DFT results

Task: estimate the r2SCAN with HSE06 band edges result for an oxygen vacancy in orthorhombic silver sulphate (space group Fddd, orthorhombic) (at the defect's most favorable μ limit) (remark: further charges may be stable).
Answer: formation energy with Fermi level in mid gap 1.25 eV

Q: What does r2SCAN give for the indium–beryllium complex (In_Ga–Be_Ga) in gallium arsenide (GaAs)?
A: The lowest energy found relative to the nearest pair (charge -1, 5.67 Å apart) is 0.02 eV.

Task: estimate the r2SCAN+rVV10 with HSE06 band edges result for an antimony self-interstitial in ScSbSe3 (space group R3m, rhombohedral) (remark: further charges may be stable).
Answer: zero phonon line (hole capture at charge -2) 0.75 eV, relaxation energy (hole capture at charge -2) 0.26 eV, mean phonon energy (hole capture at charge -2) 17 meV, classical barrier to nonradiative capture (hole capture at charge -2) 0.23 eV, emission peak if radiative (hole capture at charge -2) 0.49 eV and emission width at 300 K (hole capture at charge -2) 0.28 eV

Q: What does r2SCAN+rVV10 with HSE06 band edges give for a lanthanum-on-strontium substitution in SrBi2O4 (space group C2/m, monoclinic) (remark: further charges may be stable)?
A: The transition level above valence band (+1/0) is 3.70 eV and the transition level below conduction band (+1/0) is 0.03 eV.